First-principles data

compound & symmetry & functional & result & expt. \\
\hline
cubic SnMnCu2 & #225 & GGA-PBEsol & net spin moment 0.95 μB per atom & saturation moment per atom = 1.03 μB (L2_1) \\
monoclinic Li2B2Se5 & #15 & GW (G0W0 from HSE06) & calculated bandgap 3.12 eV & - \\
HgGa2Se3 & Pmma & r²SCAN & cell volume per atom 27.0 Å³/atom & - \\
trigonal In3Pt2(0001) slab & #164 & r²SCAN & vacuum work function 4.14 eV & - \\
cubic AcB6 & #221 & r²SCAN & bulk modulus 179 GPa & - \\
triclinic GeSi7 & #1 & r²SCAN & bulk modulus 94 GPa & - \\
tetragonal Co3Fe2 & #139 & OFR2 & cell volume per atom 11.0 Å³/atom & - \\
CaYBiSe4 & P2/m & r²SCAN+rVV10 & crystal density 5.47 g/cm3; energy above the convex hull of competing phases 26 meV atom⁻¹; E_coh 4.43 eV atom⁻¹ & - \\
tetragonal Ta2CeBa2N6 & #139 & r²SCAN & formation energy per atom -1.49 eV atom⁻¹ & - \\
cubic AlFeSr2O6 & #225 & r²SCAN+U & formation energy per atom -2.58 eV atom⁻¹ & - \\
triclinic Ga2Si2O7 & #2 & r²SCAN & rigidity modulus 72 GPa; elastic modulus 185 GPa & - \\
tetragonal CdHf & #129 & r²SCAN+rVV10 & cell volume per atom 20.9 Å³/atom & - \\
monoclinic Fe4MgSrO7 & #9 & r²SCAN+U & crystal density 4.59 g/cm3; energy above the convex hull of competing phases 81 meV atom⁻¹ & - \\
orthorhombic CoHfSi & #62 & PBEsol+DMFT at 600 K with a fixed double counting & proportion of states on the magnetic ions at the poorer edge of the DMFT band gap, defined as 0 if the gap is absent or set by a broad band 0.00 %; average long-lived magnetic moment of the Co atoms from DMFT 0.20 μB & - \\
cubic Al3InAs4 & #215 & r²SCAN & formation energy per atom -0.56 eV atom⁻¹ & - \\
trigonal CaSb4Te7 & #164 & r²SCAN & rigidity modulus 15 GPa; elastic modulus 37 GPa & - \\